{"compound": "Ga4P2AsSb", "space_group": "R3m", "system": "(11-20) surface, 10.2 Å film", "method": "r²SCAN+D3(BJ)", "E_vac − E_VBM [eV]": 5.06}
{"compound": "RuCoSi2", "space_group": "P2_1", "method": "DFT-PBEsol", "formation energy from the elements [eV per atom]": -0.66}
{"compound": "ScInGaAlO6", "space_group": "R3", "method": "WC", "remark": "doubtful", "hole effective mass (harmonic mean over directions) [m_e]": 1.910}
{"compound": "SnSi2Ge3", "space_group": "P3m1", "method": "DFT-PBE", "cell parameter a [angstrom]": 4.087, "c-axis length [angstrom]": 20.32}
{"compound": "Sb2SeTe2", "space_group": "R3m", "system": "sheet, 1 ML", "method": "rev-vdW-DF2", "hole effective mass (harmonic mean over directions) [m_e]": 0.325}
{"compound": "TiTaC2", "space_group": "R-3m", "system": "(11-20) facet, 7.8-Å-thick slab", "method": "DFT-PBE", "surface energy per unit area [J m-2]": 3.48}
{"compound": "3R-MoS2", "space_group": "R3m", "system": "sheet, number of layers: 3", "method": "PBE+D3(BJ)", "remark": "doubtful", "electron effective mass m* [m_e]": 0.75}
{"compound": "Mg2OsH6", "space_group": "Fm-3m", "system": "Na substituting for Mg, 1 in 8", "method": "DFT-PBEsol", "total spin magnetic moment of the cell [μB]": 1, "highest spin moment of any atom [μB]": 0.228}
{"compound": "Heusler Ni2MnSn", "space_group": "Fm-3m", "system": "(110) surface, 4.2 Å film", "method": "DFT-PBEsol", "work function φ [eV]": 4.44}
{"compound": "shcherbinaite (V2O5)", "system": "sheet, 1 ML", "method": "HSEsol", "electron affinity χ [eV]": 6.28, "measured": "V2O5 (Pmmn): electron affinity = 6.46 eV"}
{"compound": "LiMnAsO4", "space_group": "I-4", "method": "DFT-PBE", "net spin moment [μB/atom]": 0.71}
{"compound": "Fe2CoNi2", "space_group": "I4/mmm", "system": "Al(Ni), 1/10 substitution", "method": "DFT-r2SCAN", "near-Fermi-level density of states (DOS, window half-width ≈ 0.4 eV) [states/eV per atom]": 0.779, "spin polarization ratio near the Fermi energy [%]": -61.28, "total spin magnetic moment of the cell [μB]": 40.8, "highest spin moment of any atom [μB]": 2.845}